First-principles data

crystal, symmetry, system, method, remark, result
W(001)/o-Hf₀.₅Zr₀.₅O₂/W(001) capacitor with an excess of 6.0 O/nm², -, "O vacancy (2.1 Å into the orthorhombic Hf0.5Zr0.5O2 from the electrode's outer plane that the polarization points towards; nearest its centre are O at 1.8 Å, Zr at 2.2 Å and Zr at 2.3 Å) in a stack", PBEsol on r2SCAN geometries, "atoms' shifts narrowly missed their lab check; one small model of the interface; the stack has a lower, rebuilt form", "initial-state O 1s BE shift due to the defect for the atom with the higher of 2 distinct values 2.6 Å from its center 0.18 eV; initial-state O 1s binding energy shift due to the defect, for a single atom 2.7 Å from the defect centre 0.04 eV; initial-state O 1s binding energy shift due to the defect, for a single atom 2.8 Å from the defect centre 0.25 eV; initial-state O 1s binding energy shift due to the defect, for a single atom 3.0 Å from the defect centre 0.00 eV; initial-state W 4f binding energy shift due to the defect, for a single atom 3.2 Å from the defect centre -0.19 eV; initial-state O 1s binding energy shift due to the defect, for a single atom 3.2 Å from the defect centre 0.09 eV"
dissociation of adsorbed CH₂NH into CH₂N* and H* on Al-terminated ZrAl₃(110) (D0₂₃ structure), -, -, rev-vdW-DF2, -, "N-H separation at the saddle point for the dissociating bond 1.46 Å; absolute value of the transition-state imaginary frequency, frozen slab 1302 cm-1; net Bader charge on the adsorbate in the activated complex -1.95 e; ZPVE correction to the forward barrier height -0.20 eV"
diffusion of the pair of substitutional Ni and a vacancy on Al sites in bulk Al3Sc, -, -, RPBE, the same calculation in r2SCAN missed its lab check, diffusion barrier 1.20 eV
hydroxylated (0001) surface of α-Al₂O₃ at a bridging OH coverage of 15.3 nm⁻², -, "band of the bend of OH bonded to two Al (the 3rd highest in wavenumber of 3 such; one mode per cell) at the reacting site after the step O-SiMe3* + Al2Me6 → O-Al2Me5* + SiMe4 (earlier: SiMe3(NMe2) binds at O-H and loses NMe2 as HNMe2), 1.4 nm² cell", r2SCAN+rVV10, "not checked against measurements; the product may have lower forms; less sure, as it couples to atoms that were held", IR intensity per cell with the field normal to the surface 6.8 km/mol
AlN, -, "Ti–Y complex (Ti_Al–Y_Al), charge 0, spin 1/2, about Cs symmetry, nucleus: N with 3 Al at 1.90 to 1.92 Å, 1 Ti at 2.05 Å and 1 Y at 2.90 Å, 2.05 Å from the atom with the most spin", PBEsol on HSE06 geometries, -, ¹⁴N isotropic hyperfine coupling constant -2.86 MHz; ¹⁴N dipolar HFCC A_dip (A∥ = A_iso + 2A_dip) 1.54 MHz; ¹⁴N nuclear quadrupole coupling constant -0.55 MHz; N↑ − N↓ in the atom's Voronoi cell 0.040 electrons
(111)-oriented SrZrO₃/BaZrO₃ perovskite superlattice, -, "3 and 1 cation planes in turn, stress-free, space group P21, pseudocubic axes a ≤ b ≤ c, single domain at 0 K and fixed strain", DFT-PBEsol, "not checked against measurements; the cell is polar, so this may be a frozen ferroelectric's response", mean static dielectric constant ε0 40.2; out-of-plane static dielectric constant 42.8; εs along a 41.9; zero-frequency dielectric constant for E ∥ b 39.4; εc(0) 39.4
adsorbed SiCl₃CH₃ on the Mo–Si-terminated t-MoSi₂(110) surface (t = tetragonal), -, -, optB88-vdW//rev-vdW-DF2, the same calculation in rev-vdW-DF2 missed its lab check, "adsorption energy E_ads (negative = bound) -1.73 eV; formation energy with CH₄(g), SiH₄(g), HCl(g) and H₂(g) as reference species -4.19 eV"
amorphous In-Ga-Zn oxide (In:Ga:Zn = 1:1:2), -, "O atom (bonded to 2 Ga and 1 Zn; 3.14 Å from the defect) at an O vacancy (charge 0; the missing O was bonded to 1 In and 2 Zn; nearest metals Zn at 1.6 Å, Zn at 1.6 Å, In at 2.1 Å, Zn at 2.8 Å and In at 3.0 Å)", LAK on r2SCAN geometries, such values missed their lab check; a learned potential made the glass, C_Q (e²qQ/h) of ¹⁷O 5.61 MHz
clean Ge(001)-(2×1), -, "reaction Si2H6(g) → Si2H5* + H* (dissociative adsorption; Si2H5 goes to the Ge atom and H to the B atom) at the two atoms of one dimer (bare Ge and bare B), 2.56 nm² cell", rev-vdW-DF2//r2SCAN+rVV10, r2SCAN+rVV10 missed its lab check on barriers; a barrierless path may exist; one fragment hasn't reached its own site; other bonds change too, "reverse barrier height Eb,rev 0.42 eV"
HCOOH* → HCOO* + H* on Ir(111) at a MeCp precoverage of 1.9 nm⁻², -, 1.61 nm² cell, r2SCAN+rVV10//rev-vdW-DF2, the same calculation in rev-vdW-DF2 missed its lab check on clean surfaces' barriers; the clean surface's cell may differ in width, "TS energy shift, covered minus clean surface, gas-referenced -0.09 eV"
4H-SiC, P63mc, "F on C's site next to interstitial O, 4H polytype, charge 0, Cs symmetry, atom: the defect's O, with 2 Si as neighbours", DFT-r2SCAN, -, "ωE (stiffest axis, all other atoms clamped) 896 cm-1; second-highest vibrational wavenumber from the single-atom partial Hessian (all other atoms frozen) 566 cm-1; lowest vibrational wavenumber from the single-atom partial Hessian (all other atoms frozen) 306 cm-1"
monoclinic HfO₂, "P2₁/c, No. 14", "La–W complex (La_Hf–W_Hf), charge -1, spin 1, about C1 symmetry, nucleus: La with 7 O at 2.24 to 2.45 Å, part of the defect, 3.36 Å from the atom with the most spin", PBEsol on HSE06 geometries, -, N↑ − N↓ in the atom's Voronoi cell 0.006 electrons
one C atom on free-standing monolayer h-BN with a single B vacancy, -, -, HSE06-D3(BJ) on r2SCAN+rVV10 geometries, barely checked against measurements, "energy relative to an adatom on the pristine sheet, at its deepest site -12.79 eV"
"hydroxylated (010) surface of β-Ga₂O₃ with terminal and bridging OH densities of 5.8 and 5.8 nm⁻², respectively", -, "reaction O-ZnCl* + H2O → O-Zn(OH)* + HCl (co-reactant's ligand exchange; following O-H* + ZnCl2 → O-ZnCl* + HCl; the grafted Zn is bonded to one O and two OH of the surface), 1.37 nm² cell", RPBE//r2SCAN+rVV10, not checked against measurements; the reference surface relaxed to a lower form, "E_ads before reaction (negative = bound) -0.13 eV; reaction energy with both reactants and products at infinite separation 1.00 eV; energy of reaction from isolated reactants to isolated products, at the best site identified 0.78 eV; product-complex energy relative to the separated reactants (products adsorbed, not yet desorbed) 1.04 eV; energy of desorption of the gaseous product -0.04 eV"
amorphous GeS2, -, "one HF molecule, at one cell's lowest site, centred 2.52 Å from the nearest atom of the undisturbed glass, closest contact H to S 1.92 Å", rev-vdW-DF2 on r2SCAN+rVV10 geometries, not checked against measurements; a learned potential made the glass, E(host + dissolved gas) − E(host) − E(free gas) -0.58 eV
HfF₄(100) with a single extra HfF₄ formula unit, -, "ligand transfer F* + Hhfac → hfac* + HF, which hands hfac to the added Hf atom (originally bonded to 6 F), 1.52 nm² cell", r2SCAN+rVV10, not checked against measurements; the product has a lower form, ΔEr from the lowest-energy bound state found to the separated products 1.30 eV
OH-terminated amorphous InGaZnO₄ (6.9 OH nm⁻²), -, "band of the bend of OH bonded to In and Zr (the highest in wavenumber of 3 such; one mode per cell) at the reacting site after the step O-ZrCl3* + H2O → O-ZrCl2(OH)* + HCl (earlier: ZrCl4 binds at O-H and loses Cl as HCl), 1.2 nm² cell", r2SCAN+rVV10, "such values missed their lab check in r2SCAN+rVV10; one small patch, and a learned potential made the glass; other bonds also changed, which the equation doesn't show; the product may have lower forms", vibrational frequency in the harmonic approximation 1103 cm-1; vibrational wavenumber in the harmonic approximation with hydrogen exchanged for deuterium 796 cm-1
slab of Si(100)-(2×1) with each dimer atom capped by one Cl and 0.8 caps per nm² subsequently exchanged for F, -, "recoil ejection of SiF from the surface, kick along the outward normal to the group SiF as a whole, which has 3 Si-Si bonds to the surface and whose Si lies 1.95 Å below the highest atom, 1.18 nm² cell at 0 K", RPBE on r2SCAN geometries, the same calculation in r2SCAN missed its lab check on differences between elements' cohesive energies, neutral SiF removal energy at frozen geometry 5.47 eV
"amorphous multicomponent oxide with In, Ga and Zn cations in a mole ratio of 2:1:1", -, "Ga atom (bonded to 4 O; 3.69 Å from the defect) at an O vacancy with one H 2.3 Å away (charge -1; as H on metal; the missing O was bonded to 1 In, 1 Ga and 1 Zn; the metals nearest to the vacant site are Ga at 1.6 Å, In at 1.8 Å, Zn at 2.6 Å, Zn at 2.9 Å and Ga at 3.4 Å)", DFT-r2SCAN, "not checked against measurements; a learned potential made the glass; metals trap two of the electrons, and in HSE06 such forms are almost never as stable as charge +1; without the cell's charged background, about 0.2 eV higher per unit of positive charge; with the core hole its sign may differ", "Ga 1s binding energy shift in the initial-state approximation, relative to the Ga mean in the pristine film 0.05 eV; change in the atom's initial-state Ga 1s binding energy on introducing the defect -0.08 eV"
adsorbed O₃ on β-Si₃N₄(0001) terminated with 6.0 Cl plus 6.0 NH per nm², -, "coverage 0.67 per nm², intact", r2SCAN+rVV10, "at best metastable, as a reacted form is lower in r2SCAN+rVV10", "surface preparation energy (distortion to the adsorption geometry) 0.01 eV; deformation energy of the adsorbate 0.00 eV; interaction energy of adsorbate and substrate frozen in their adsorbed geometries -0.23 eV; E_ads,nl (nonlocal dispersion part of the adsorption energy) -0.14 eV; change in vibrational zero-point energy (ZPE) due to adsorption 0.03 eV; highest harmonic vibrational frequency of the adsorbate 1206 cm-1"
cubic Nb, "Im3̄m, No. 229", "vacancy-mediated migration of Be, on Nb's site, paired with a vacancy of Nb", RPBE on r2SCAN geometries, the same calculation in r2SCAN missed its lab check on differences between solutes, "activation energy for diffusion including vacancy formation, thermal equilibrium vacancies 3.12 eV; activation energy for diffusion with a frozen-in vacancy concentration 0.50 eV"
GaN, -, "B–Mg complex (B_Ga–Mg_Ga), charge 0, spin 1/2, about C1 symmetry, nucleus: Ga with 4 N at 1.92 to 1.94 Å, 1.94 Å from the atom with the most spin", PBEsol on HSE06 geometries, the isotropic part lacks core polarization, Fermi contact term for ⁶⁹Ga -77.1 MHz; Ga-69 dipolar hyperfine constant A_dip (A∥ = A_iso + 2A_dip) 3.15 MHz
"AlH₂(N,N′-dimethylacetamidinate) adsorbed on Al/Ru-terminated RuAl(110)", -, "Me-amd: N,N'-dimethylacetamidinate", detailed balance with unit sticking on RPBE//rev-vdW-DF2, the same calculation in rev-vdW-DF2 missed its lab check on binding energies, log₁₀ of the desorption rate coefficient in s⁻¹ at 200 °C -14.7; log₁₀ of the desorption rate coefficient in s⁻¹ at 300 °C -9.2; log₁₀ of the desorption rate coefficient in s⁻¹ at 400 °C -5.4
β-ZrF4(100) with one added ZrF4 unit, -, "reaction Zr(OH)3* + F* + H2O(g) → Zr(OH)4* + HF(g) at the added Zr atom (originally bonded to 6 F), 1.54 nm² cell", ωB97M-V//r2SCAN+rVV10, not checked against measurements, energy change on ligand uptake 0.31 eV
F on N's site with added H near the interface of Si3N4 on the polar faces of GaN, -, "1.2 Å into the GaN from interface 1, the Ga face, (0001), of GaN against Si3N4", DFT-HSE06, one site in one model; not checked against measurements, "hydrogen binding energy (positive when bound, relative to the free atom) for a charge-conserving reaction at q = +1 2.70 eV; Eb vs. free H atom (EF = Ec of GaN, > 0 if bound) 1.80 eV"
In₂O₃ with an amorphous structure, -, "O atom (of a hydroxyl; neighbours In at 2.24 Å (which has 5 O), In at 2.33 Å (6 O), In at 2.34 Å (6 O); H at 0.971 Å; 0.97 Å from the defect) at interstitial H (charge -1; as a hydroxyl; nearest metals In at 2.5 Å, In at 2.6 Å, In at 2.6 Å, In at 2.7 Å and In at 3.0 Å)", HSE06 on r2SCAN geometries, "such values missed their lab check; a learned potential made the glass; it may ionize in a larger cell; metals trap two of the electrons, and in HSE06 such forms are almost never as stable as charge +1; includes a lasting rearrangement of the glass", C_Q (e²qQ/h) of ¹⁷O -5.24 MHz; η (EFG) 0.32
interstitial C near the interface of SiO2 on the polar faces of 4H-SiC, -, "2.1 Å into the amorphous SiO2 from interface 1, the Si face, (0001), of 4H-SiC against SiO2, bonded to 1 O at charge +2, bonded to 1 H + 1 O + 1 Si at charge -1", HISS, one site in one model; its rebonding leaves an atom further out short of a bond; the defect moves or rebonds away from this site; its depth differs with its charge; the same calculation in HSE06 missed its lab check, effective correlation energy U_eff at charge state +1 -1.17 eV
amorphous Ga-Zn oxide (Ga:Zn = 5:1), -, "O atom (of a hydroxyl; neighbours Ga at 1.96 Å (which has 5 O), Ga at 1.97 Å (5 O); H at 0.974 Å; 0.97 Å from the defect) at interstitial H (charge -1; as a hydroxyl; nearest metals Ga at 2.4 Å, Ga at 2.5 Å, Ga at 2.5 Å, Ga at 2.7 Å and Ga at 2.9 Å)", HSE06 ΔSCF on r2SCAN geometries, "a learned potential made the glass; metals trap two of the electrons; includes a lasting rearrangement of the glass; without the cell's charged background, about 0.2 eV higher per unit of positive charge", O 1s binding energy relative to the average for oxygen in the defect-free film 0.96 eV
Pd2Si, P-62m, "free-standing 1.24 nm diameter [0001] nanowire, 30 atoms per repeat, as Pd20Si10", PBEsol + non-self-consistent spin-orbit coupling on rescaled r2SCAN geometries, -, DOS at EF 0.255 states/(eV atom)
supported Pd_6 cluster on θ-TaN(0001) terminated by a complete NH layer at the next N positions, -, unreacted with the surface, r2SCAN+rVV10, "this method missed its lab check; a lower flat form between the capping groups may have been missed; a larger cell may hold a lower, longer shape; the program warned about an electronic state; the slab's magnetism may be an artefact; an idealized termination", flat-lying to heaped or upright conversion energy -1.84 eV
ZrO₂ in the tetragonal P42/nmc phase with 6.25% aluminum and 6.25% vanadium substitution on the cation sublattice, -, "stress-free, one quasi-random Zr28Al2V2O64 cell", DFT-PBEsol, "the same calculation in r2SCAN+rVV10 missed its lab check; the tetragonal cell is distorted, and is tetragonal only on average", total energy difference with respect to the monoclinic polymorph 5.2 meV per formula unit
amorphous oxide of In and Ga in the atomic ratio 1:5, -, "Ga atom (bonded to 4 O; 2.55 Å from the defect) at interstitial H (charge +1; as a hydroxyl; nearest metals Ga at 2.4 Å, Ga at 2.5 Å, Ga at 2.6 Å, In at 2.8 Å and Ga at 2.8 Å)", DFT-r2SCAN, "not checked against measurements; a learned potential made the glass; without the cell's charged background, about 0.2 eV higher per unit of positive charge; with the core hole its sign may differ", "Ga 1s binding energy shift in the initial-state approximation, relative to the Ga mean in the pristine film 0.45 eV; change in the atom's initial-state Ga 1s binding energy on introducing the defect 0.27 eV"